| Compound | Space group | System | Method | Remark | Result |
|---|---|---|---|---|---|
| MgZn3S4 | Cm | Ga substituting for Zn (site 1 of 3), 1 in 12 | hybrid DFT (HSE06) | doubtful | cell spin magnetic moment 0.500 μB; highest spin magnetic moment among all atomic sites 0.143 μB |
| ordered Mo₀.₂₅W₀.₇₅Pt₂ | Immm, No. 71 | - | DFT-PBEsol | - | D(E) averaged from about 0.4 eV below to about 0.4 eV above E_F 0.735 states/eV per atom; ΔE_mix vs. P6/mmm MoPt₂ and P6/mmm WPt₂ -0.848 meV/atom |
| Fe6CoPtNi4 | Cm | - | DFT (r2SCAN) | - | lattice constant a 10.82 Å; lattice constant b 3.647 Å; c 7.968 Å |
| BaZnCl₄ | Pbcn, No. 60 | neutral vacant Cl site (site 1 of 2), 24-atom host supercell, chemical potentials taken from the elemental phases | DFT-PBEsol | - | energy of formation 3.8 eV |
| CsCl-type GdAl(110) surface | - | t_film = 5.1 Å | DFT-PBEsol | - | E_vac − E_F 3.0 eV |
| Cu₈Se(100) surface | I4/mmm, No. 139 | t_film = 15.6 Å | DFT (LDA) | doubtful | D(E) averaged from about 0.2 eV below to about 0.2 eV above E_F 0.300 states/eV per atom |
| Na2YScSe4 | P2/m | - | DD-r2SCANH | - | calculated band-gap energy 2.8 eV |
| Sc₃PtGa₂Al₃ | P6̄2m, No. 189 | - | MS1 | - | D(E) averaged from about 0.4 eV below to about 0.4 eV above E_F 0.266 states/eV per atom |
| In2GaP2Sb | Imm2 | - | hybrid DFT (HSE06) | - | ΔH_f -0.3 eV atom⁻¹ |
| CrB-type tantalum monoboride | - | - | r2SCAN-L | doubtful: it includes the strain energy of another functional's geometry | ΔH_f -0.8 eV atom⁻¹ |
| Ti₅Mo | P1̄, No. 2 | - | DFT (LDA) | doubtful: it includes the strain energy of another functional's geometry | ΔH_f 0.0 eV atom⁻¹ |
| rutile chromium dioxide(100) surface | - | t_film = 6.6 Å | vdW-DF-cx | - | E_vac − E_F 6.0 eV |